Relaxed structures from a DFT study of S on Sb's site in free-standing monolayer antimonene (buckled honeycomb)

They can include metastable forms and reference structures, such as a clean host or a free molecule. Learned potentials proposed many of the starting structures, and made any amorphous part.

A slab (SSb71, net moment 1 μB), relaxed in HSE06:
72
Lattice="24.4802 0 0 -12.2401 21.2005 0 0 0 18" pbc="T T F"
Sb 11.996 21.074 7.997
Sb 8.149 14.12 8.121
Sb 6.105 17.668 8.136
Sb 10.191 17.66 8.143
Sb 12.224 0.013 8.237
Sb 16.306 0.008 8.193
Sb 20.382 0.011 8.194
Sb 14.296 3.541 8.243
Sb 12.26 7.069 8.233
Sb 16.344 7.067 8.244
Sb -6.106 10.597 8.236
Sb 6.113 10.572 8.194
Sb 10.213 10.599 8.17
Sb 14.301 10.605 8.194
Sb -0.026 14.116 8.238
Sb 4.056 14.115 8.163
Sb 12.244 14.15 8.154
Sb -8.159 14.158 8.211
Sb -10.185 17.708 8.218
Sb 2.015 17.663 8.185
Sb 8.155 0.015 8.31
Sb -2.007 3.532 8.295
Sb 10.21 3.55 8.287
Sb 18.377 3.528 8.255
Sb -4.058 7.045 8.287
Sb 4.081 7.05 8.317
Sb 8.177 7.059 8.265
Sb -2.022 10.565 8.291
Sb 2.022 10.563 8.27
Sb -4.093 14.159 8.265
Sb -2.072 17.673 8.263
Sb -6.161 17.773 8.319
Sb 6.145 3.549 8.394
Sb 0.065 6.975 8.371
Sb 3.99 0.172 8.464
Sb 2.135 3.375 8.486
Sb 6.118 15.305 9.734
Sb 10.173 15.292 9.745
Sb 22.459 1.115 9.802
Sb 14.285 1.171 9.83
Sb 18.334 1.154 9.831
Sb 10.227 8.279 9.826
Sb 14.298 8.267 9.828
Sb 4.094 11.782 9.805
Sb 8.163 11.789 9.759
Sb 12.246 11.801 9.769
Sb 16.322 11.796 9.815
Sb 2.043 15.309 9.795
Sb 14.258 15.329 9.794
Sb 0.005 18.847 9.828
Sb 4.077 18.832 9.769
Sb 8.15 18.827 9.753
Sb 12.2 18.877 9.754
Sb 10.219 1.189 9.886
S 2.353 1.353 9.892
Sb 8.218 4.749 9.934
Sb 12.273 4.728 9.862
Sb 16.336 4.713 9.855
Sb 20.408 4.686 9.89
Sb -2.02 8.201 9.91
Sb 2.072 8.249 9.942
Sb 6.146 8.262 9.863
Sb 18.371 8.253 9.863
Sb -4.086 11.781 9.859
Sb 0.007 11.782 9.878
Sb -2.039 15.315 9.866
Sb -6.158 15.351 9.853
Sb -8.246 18.905 9.936
Sb -4.07 18.864 9.918
Sb 6.169 1.187 9.993
Sb 0.02 4.606 9.993
Sb 4.118 4.748 10.003

A slab (SSb71, net moment 1 μB), relaxed in HSE06:
72
Lattice="24.4802 0 0 -12.2401 21.2005 0 0 0 18" pbc="T T F"
Sb -7.911 21.058 8.025
Sb 8.18 0 8.209
Sb 12.255 -0.001 8.187
Sb 16.341 0.005 8.218
Sb 10.187 3.524 8.24
Sb 14.267 3.54 8.218
Sb 12.222 7.072 8.247
Sb 16.303 7.076 8.23
Sb 20.384 7.064 8.245
Sb -2.034 10.58 8.203
Sb 14.265 10.613 8.244
Sb 18.347 10.608 8.208
Sb -4.071 14.123 8.177
Sb 0.024 14.117 8.188
Sb -8.16 14.151 8.234
Sb -6.11 17.652 8.205
Sb -2.027 17.661 8.17
Sb 2.068 17.657 8.195
Sb 20.413 0.005 8.296
Sb 6.093 3.523 8.282
Sb 18.353 3.547 8.252
Sb 4.023 6.974 8.348
Sb 8.146 7.047 8.28
Sb 0.003 7.052 8.286
Sb 2.062 10.567 8.265
Sb 6.112 10.568 8.3
Sb 10.196 10.603 8.271
Sb 4.112 14.117 8.255
Sb 8.183 14.158 8.303
Sb 12.249 14.157 8.281
Sb -10.206 17.697 8.282
Sb 6.159 17.666 8.276
Sb 22.421 3.543 8.357
Sb 10.251 17.763 8.356
Sb 0.099 0.159 8.468
Sb 1.952 3.367 8.465
Sb 6.109 1.121 9.812
Sb 10.235 1.157 9.827
Sb 14.283 1.172 9.81
Sb 12.23 4.705 9.839
Sb 16.294 4.719 9.837
Sb -2.058 8.251 9.846
Sb 14.269 8.252 9.845
Sb 18.342 8.265 9.83
Sb -4.073 11.778 9.796
Sb -0.006 11.774 9.815
Sb 16.322 11.79 9.831
Sb -6.083 15.29 9.819
Sb -2.027 15.303 9.775
Sb 2.043 15.308 9.813
Sb -4.06 18.833 9.794
Sb 0.012 18.836 9.782
Sb -8.115 18.883 9.811
Sb 4.08 18.851 9.828
Sb 18.346 1.192 9.858
S 1.729 1.358 9.889
Sb 8.157 4.683 9.875
Sb 20.348 4.743 9.897
Sb 2.011 8.241 9.919
Sb 6.101 8.193 9.901
Sb 10.192 8.241 9.873
Sb 4.075 11.775 9.885
Sb 8.165 11.774 9.888
Sb 12.24 11.787 9.872
Sb 6.12 15.315 9.891
Sb 14.305 15.328 9.873
Sb 10.236 15.352 9.906
Sb 8.15 18.871 9.93
Sb 22.393 1.193 9.973
Sb 4.062 4.605 9.971
Sb -0.036 4.747 9.968
Sb 12.325 18.913 9.975

A slab (SSb71, net moment 1 μB), relaxed in HSE06:
72
Lattice="24.4802 0 0 -12.2401 21.2005 0 0 0 18" pbc="T T F"
Sb 12.001 21.069 8.014
Sb 14.295 3.531 8.12
Sb 12.251 7.07 8.107
Sb 16.349 7.067 8.115
Sb 10.203 10.608 8.101
Sb 14.298 10.616 8.094
Sb 8.146 14.126 8.111
Sb 12.239 14.161 8.124
Sb 6.11 17.662 8.13
Sb 4.071 21.194 8.131
Sb 12.219 0 8.165
Sb 20.391 0.002 8.174
Sb 10.198 3.542 8.191
Sb 18.388 3.518 8.167
Sb -4.047 7.042 8.21
Sb 8.163 7.059 8.194
Sb -6.1 10.605 8.152
Sb 6.105 10.576 8.17
Sb -0.024 14.115 8.225
Sb 4.056 14.114 8.162
Sb -8.161 14.169 8.17
Sb -4.092 14.163 8.233
Sb -10.189 17.712 8.227
Sb -2.076 17.668 8.237
Sb 2.016 17.654 8.16
Sb 10.193 17.662 8.153
Sb 8.144 0.007 8.27
Sb -1.997 3.523 8.268
Sb 0.069 6.97 8.349
Sb 4.074 7.048 8.296
Sb -2.016 10.566 8.253
Sb 2.023 10.562 8.261
Sb -6.167 17.774 8.309
Sb 6.132 3.543 8.358
Sb 3.98 0.168 8.47
Sb 2.132 3.367 8.489
Sb 14.281 1.182 9.739
Sb 12.277 4.729 9.737
Sb 16.328 4.716 9.731
Sb 10.236 8.27 9.73
Sb 14.297 8.258 9.698
Sb 8.17 11.778 9.725
Sb 12.25 11.785 9.699
Sb 16.318 11.781 9.735
Sb 6.118 15.303 9.733
Sb 10.175 15.282 9.739
Sb 4.072 18.84 9.74
Sb 22.449 1.12 9.797
Sb 10.224 1.196 9.812
Sb 18.323 1.164 9.772
Sb 20.393 4.69 9.822
Sb 18.359 8.246 9.758
Sb 6.154 8.256 9.824
Sb -4.096 11.772 9.807
Sb 4.095 11.777 9.798
Sb -6.16 15.343 9.827
Sb -2.044 15.313 9.846
Sb 2.039 15.311 9.787
Sb 14.259 15.315 9.775
Sb 8.145 18.83 9.752
Sb 0.003 18.855 9.787
Sb 12.199 18.873 9.773
S 2.362 1.358 9.911
Sb 8.229 4.748 9.861
Sb -2.032 8.197 9.863
Sb 2.07 8.245 9.928
Sb 0 11.777 9.862
Sb -8.243 18.901 9.942
Sb -4.067 18.867 9.894
Sb 6.178 1.189 9.968
Sb 0.012 4.607 9.98
Sb 4.124 4.749 9.986

A slab (SSb71, charge -1), relaxed in HSE06:
72
Lattice="24.4802 0 0 -12.2401 21.2005 0 0 0 18" pbc="T T F"
Sb 11.995 21.058 7.736
Sb 6.169 17.695 7.929
Sb 12.189 0.015 8.037
Sb 16.311 0.022 7.968
Sb 6.108 10.548 8.04
Sb 4.064 14.12 7.962
Sb 8.175 14.114 7.97
Sb 2.021 17.659 7.961
Sb 20.466 0.066 8.056
Sb 18.38 3.527 8.131
Sb 14.287 3.554 8.098
Sb 2.01 10.549 8.139
Sb 10.221 10.596 8.1
Sb -0.048 14.106 8.088
Sb 12.245 14.153 8.133
Sb -2.1 17.666 8.137
Sb 10.29 17.69 8.056
Sb 8.113 0.005 8.223
Sb 10.187 3.55 8.166
Sb 4.061 7.023 8.224
Sb 8.168 7.047 8.168
Sb 12.257 7.077 8.171
Sb 16.331 7.081 8.199
Sb -2.045 10.55 8.221
Sb 14.297 10.602 8.2
Sb 18.351 10.594 8.23
Sb -4.126 14.154 8.221
Sb -1.984 3.556 8.251
Sb 0.067 6.944 8.345
Sb 20.409 7.034 8.25
Sb 16.296 14.157 8.251
Sb -10.152 17.704 8.252
Sb -6.193 17.786 8.345
Sb 6.09 3.516 8.355
Sb 3.852 0.173 8.626
Sb 2.076 3.249 8.626
Sb 6.122 15.331 9.525
Sb 4.098 18.837 9.524
Sb 14.281 1.141 9.616
Sb 22.569 1.083 9.648
Sb 4.096 11.801 9.623
Sb 8.13 11.797 9.619
Sb 2.052 15.318 9.588
Sb 0.028 18.847 9.621
Sb 8.189 18.861 9.58
Sb 12.223 19.003 9.649
Sb 18.303 1.131 9.66
Sb 10.219 1.173 9.734
Sb 12.263 4.7 9.744
Sb 16.332 4.678 9.738
Sb 6.125 8.263 9.737
Sb 10.202 8.27 9.745
Sb 12.218 11.804 9.74
Sb -2.023 15.317 9.75
Sb 10.132 15.285 9.662
Sb 8.2 4.734 9.831
Sb 20.382 4.654 9.818
Sb 14.283 8.246 9.8
Sb 18.361 8.236 9.832
Sb -4.08 11.778 9.814
Sb 0.013 11.79 9.751
Sb 16.314 11.783 9.832
Sb 14.222 15.323 9.819
Sb -2.023 8.198 9.854
Sb 2.087 8.269 9.853
Sb -6.151 15.349 9.854
Sb -4.035 18.873 9.851
Sb 6.174 1.169 9.97
Sb -0.027 4.621 10.024
Sb 4.1 4.762 9.971
Sb -8.251 18.866 10.024
S 2.559 1.477 10.264

A slab (SSb71, charge -1), relaxed in HSE06:
72
Lattice="24.4802 0 0 -12.2401 21.2005 0 0 0 18" pbc="T T F"
Sb 12.063 21.098 7.727
Sb 6.167 17.696 7.85
Sb 16.32 0.026 7.895
Sb 6.106 10.555 7.942
Sb 4.059 14.121 7.879
Sb 8.181 14.122 7.888
Sb 2.016 17.661 7.885
Sb 12.192 0.012 7.955
Sb 20.47 0.068 7.996
Sb 14.293 3.554 8.015
Sb 10.227 10.599 8.006
Sb -0.054 14.104 8.036
Sb 10.295 17.691 7.993
Sb 10.185 3.547 8.067
Sb 18.387 3.533 8.085
Sb 4.052 7.023 8.149
Sb 8.166 7.045 8.059
Sb 12.266 7.078 8.074
Sb 16.341 7.083 8.147
Sb 2 10.546 8.077
Sb 14.307 10.609 8.144
Sb 12.254 14.155 8.08
Sb -2.109 17.663 8.087
Sb 8.107 0.001 8.162
Sb -1.985 3.559 8.228
Sb 20.411 7.036 8.231
Sb -2.049 10.549 8.196
Sb 18.354 10.597 8.209
Sb -8.178 14.161 8.229
Sb -4.128 14.153 8.199
Sb -10.146 17.704 8.228
Sb 6.075 3.509 8.283
Sb 0.062 6.94 8.317
Sb -6.2 17.788 8.323
Sb 3.838 0.176 8.614
Sb 2.065 3.234 8.608
Sb 6.12 15.328 9.441
Sb 4.096 18.837 9.446
Sb 14.282 1.143 9.535
Sb 4.1 11.801 9.539
Sb 8.132 11.795 9.524
Sb 2.057 15.323 9.515
Sb 8.184 18.856 9.508
Sb 18.311 1.126 9.597
Sb 22.568 1.077 9.607
Sb 10.224 1.179 9.649
Sb 12.258 4.7 9.646
Sb 6.133 8.266 9.636
Sb 10.201 8.265 9.639
Sb 10.131 15.291 9.593
Sb 0.03 18.852 9.551
Sb 12.218 19.004 9.606
Sb 8.199 4.737 9.73
Sb 16.322 4.675 9.677
Sb 14.275 8.242 9.729
Sb 0.021 11.793 9.706
Sb 12.21 11.796 9.671
Sb -2.016 15.322 9.71
Sb 20.376 4.651 9.792
Sb -2.019 8.199 9.834
Sb 18.355 8.233 9.804
Sb 2.097 8.272 9.797
Sb -4.078 11.779 9.796
Sb 16.307 11.782 9.803
Sb 14.216 15.32 9.788
Sb -6.148 15.354 9.835
Sb -4.03 18.883 9.808
Sb 6.183 1.177 9.918
Sb 4.106 4.772 9.911
Sb -0.03 4.622 10.003
Sb -8.253 18.867 10.01
S 2.598 1.504 10.273

A slab (SSb71, charge +1), relaxed in rev-vdW-DF2:
72
Lattice="24.5874 0 0 -12.2937 21.2933 0 0 0 18" pbc="T T F"
Sb 10.235 3.545 8.137
Sb 14.343 3.539 8.111
Sb 18.451 3.545 8.137
Sb -4.089 7.091 8.137
Sb 8.187 7.091 8.137
Sb 12.287 7.095 8.099
Sb 16.398 7.095 8.099
Sb -6.138 10.652 8.111
Sb 10.236 10.652 8.11
Sb 14.342 10.654 8.097
Sb -8.198 14.207 8.135
Sb 12.295 14.208 8.134
Sb 0.06 0.037 8.226
Sb 4.038 0.037 8.226
Sb 2.049 3.479 8.227
Sb 6.153 3.553 8.201
Sb 22.532 3.553 8.201
Sb 0.056 7.063 8.226
Sb 4.041 7.063 8.226
Sb -2.021 10.638 8.196
Sb 2.049 10.641 8.245
Sb 6.119 10.639 8.195
Sb -4.091 14.223 8.195
Sb 0.002 14.197 8.244
Sb 4.096 14.198 8.243
Sb 8.189 14.224 8.194
Sb -2.054 17.748 8.245
Sb 2.049 17.742 8.244
Sb 6.152 17.748 8.245
Sb 14.342 17.74 8.196
Sb -6.149 17.81 8.224
Sb 10.247 17.811 8.225
Sb -4.157 21.263 8.226
Sb -0.02 21.274 8.196
Sb 4.119 21.274 8.196
Sb 8.255 21.263 8.227
S 2.049 1.183 9.47
Sb 14.342 8.281 9.733
Sb 10.216 1.207 9.814
Sb 14.343 1.206 9.798
Sb 18.469 1.207 9.815
Sb 8.223 4.748 9.808
Sb 12.301 4.736 9.753
Sb 16.384 4.736 9.754
Sb 20.463 4.747 9.809
Sb -2.055 8.244 9.815
Sb 6.153 8.245 9.814
Sb 10.252 8.287 9.753
Sb 18.434 8.286 9.754
Sb -4.118 11.818 9.798
Sb 8.215 11.819 9.797
Sb 12.293 11.823 9.752
Sb 16.392 11.822 9.752
Sb -6.182 15.391 9.813
Sb 10.279 15.391 9.813
Sb 14.342 15.35 9.805
Sb 6.096 1.21 9.874
Sb 22.59 1.21 9.874
Sb 0.003 4.675 9.874
Sb 4.095 4.675 9.874
Sb 2.049 8.28 9.902
Sb -0.009 11.823 9.879
Sb 4.107 11.823 9.878
Sb -2.06 15.375 9.879
Sb 2.049 15.379 9.893
Sb 6.158 15.375 9.878
Sb -4.1 18.928 9.902
Sb -0.002 18.939 9.879
Sb 4.1 18.939 9.879
Sb 8.198 18.928 9.903
Sb -8.244 18.959 9.87
Sb 12.342 18.959 9.871

A slab (SSb71, net moment 1 μB), relaxed in rev-vdW-DF2:
72
Lattice="24.5874 0 0 -12.2937 21.2933 0 0 0 18" pbc="T T F"
Sb -6.147 10.647 8.14
Sb 12.011 21.13 8.083
Sb 8.184 0.011 8.221
Sb 12.273 0.009 8.193
Sb 4.051 0.126 8.229
Sb 2.135 3.445 8.229
Sb 18.454 3.525 8.206
Sb 22.552 3.505 8.226
Sb 10.26 3.564 8.221
Sb 14.357 3.551 8.192
Sb 0.063 7.023 8.216
Sb 4.101 7.082 8.222
Sb 8.217 7.103 8.221
Sb 12.305 7.104 8.204
Sb 16.398 7.097 8.173
Sb 20.5 7.069 8.165
Sb -2.03 10.621 8.172
Sb 2.048 10.626 8.196
Sb 6.144 10.624 8.193
Sb 10.254 10.657 8.192
Sb 14.345 10.653 8.173
Sb -4.111 14.225 8.171
Sb -0.01 14.189 8.18
Sb 4.094 14.192 8.188
Sb 8.19 14.196 8.193
Sb 12.28 14.219 8.206
Sb 16.372 14.219 8.165
Sb 2.044 17.743 8.188
Sb -6.18 17.837 8.216
Sb -2.067 17.754 8.196
Sb 6.164 17.754 8.229
Sb 14.311 17.778 8.226
Sb 4.096 21.288 8.194
Sb 6.188 3.572 8.254
Sb 10.249 17.768 8.281
Sb 8.218 21.285 8.282
S 2.229 1.287 9.521
Sb 14.338 1.181 9.826
Sb 12.324 4.739 9.846
Sb 16.409 4.737 9.826
Sb 20.501 4.726 9.838
Sb -2.031 8.235 9.803
Sb 10.266 8.303 9.846
Sb 14.366 8.294 9.823
Sb 18.458 8.288 9.792
Sb -4.102 11.827 9.783
Sb -0.005 11.823 9.823
Sb 4.098 11.823 9.825
Sb 8.192 11.827 9.825
Sb 12.307 11.842 9.825
Sb 16.406 11.841 9.792
Sb -6.178 15.417 9.803
Sb -2.057 15.378 9.822
Sb 2.037 15.372 9.822
Sb 6.14 15.367 9.839
Sb 14.343 15.391 9.837
Sb -0.006 18.931 9.825
Sb 4.085 18.927 9.839
Sb 6.142 1.2 9.882
Sb 10.242 1.193 9.851
Sb 18.393 1.183 9.873
Sb 22.57 1.167 9.903
Sb 0.054 4.633 9.855
Sb 4.11 4.719 9.882
Sb 8.238 4.756 9.884
Sb 2.063 8.274 9.862
Sb 6.154 8.273 9.851
Sb 10.221 15.338 9.873
Sb -4.096 18.943 9.861
Sb 8.187 18.922 9.917
Sb -8.255 19.023 9.855
Sb 12.296 18.963 9.903

A slab (SSb71, charge -1), relaxed in rev-vdW-DF2:
72
Lattice="24.5874 0 0 -12.2937 21.2933 0 0 0 18" pbc="T T F"
Sb 12.058 21.155 7.777
Sb 12.245 0.012 7.928
Sb 16.414 0.024 7.919
Sb 6.133 10.599 7.924
Sb 4.097 14.195 7.876
Sb 8.228 14.202 7.916
Sb 2.047 17.748 7.88
Sb 6.219 17.787 7.919
Sb 10.23 3.562 8.035
Sb 14.359 3.566 7.989
Sb 8.201 7.079 8.036
Sb 12.317 7.109 8.046
Sb 2.024 10.597 8.021
Sb 10.27 10.65 7.989
Sb -0.04 14.176 7.968
Sb -2.108 17.751 8.027
Sb 8.136 0.002 8.117
Sb 20.588 0.061 8.09
Sb 18.472 3.535 8.079
Sb 4.072 7.048 8.116
Sb 16.405 7.11 8.095
Sb -2.053 10.597 8.096
Sb 14.362 10.649 8.099
Sb 18.426 10.64 8.116
Sb -4.145 14.22 8.101
Sb 12.3 14.225 8.084
Sb 10.347 17.794 8.089
Sb 6.1 3.524 8.246
Sb -1.996 3.561 8.234
Sb 20.5 7.059 8.165
Sb 16.362 14.225 8.173
Sb -10.207 17.781 8.24
Sb 0.071 6.975 8.253
Sb -6.223 17.869 8.263
Sb 3.852 0.156 8.556
Sb 2.064 3.267 8.55
Sb 4.115 11.851 9.548
Sb 2.06 15.385 9.523
Sb 6.149 15.388 9.51
Sb 4.109 18.925 9.513
Sb 10.26 1.182 9.647
Sb 14.34 1.153 9.553
Sb 12.312 4.719 9.648
Sb 6.155 8.298 9.646
Sb 10.246 8.301 9.649
Sb 8.169 11.842 9.551
Sb 0.026 18.934 9.554
Sb 8.221 18.94 9.645
Sb 22.687 1.109 9.721
Sb 18.375 1.155 9.677
Sb 16.393 4.702 9.68
Sb 8.234 4.754 9.731
Sb 14.343 8.278 9.722
Sb -4.094 11.831 9.723
Sb 0.012 11.847 9.658
Sb 12.269 11.841 9.684
Sb 10.186 15.331 9.677
Sb -2.029 15.382 9.662
Sb 12.301 19.089 9.721
Sb 20.462 4.694 9.803
Sb -2.029 8.251 9.783
Sb 2.103 8.317 9.778
Sb 18.439 8.279 9.762
Sb 16.39 11.827 9.766
Sb -6.163 15.411 9.792
Sb 14.294 15.371 9.811
Sb -4.043 18.96 9.785
Sb 6.195 1.18 9.908
Sb 4.118 4.78 9.909
Sb -0.017 4.668 9.999
Sb -8.265 18.947 10.008
S 2.556 1.483 10.223
